Calculated properties

* CsAu3O2 (P-3m1), -2.25% biaxial strain in the (10-10) plane: HSE06@PBE computed minimum direct band gap 2.816 eV
* rhombohedral SnSi4C5 (R3m, No. 160), +0.75% biaxial strain in the (10-10) plane: GFN1-xTB (tight binding) harmonic average of the effective mass of holes over crystal directions 1.161 m_0, strain energy per atom 1.772 meV/atom, mean biaxial stress (tension positive) 3.202 GPa
* orthorhombic TiTaAl2 (Pmmm, No. 47), at 3 GPa: PBEsol maximum first-shell Al–neighbour separation r_max 2.829 Å, volume strain ε_V -1.988 %
* CdI2-type MgI2: PBE+rVV10L G_H 8.30 GPa, Young's modulus (Voigt–Reuss–Hill average) 20.89 GPa, elastic stiffness coefficient c11 44.67 GPa, elastic stiffness coefficient c12 12.72 GPa, elastic stiffness coefficient c13 4.63 GPa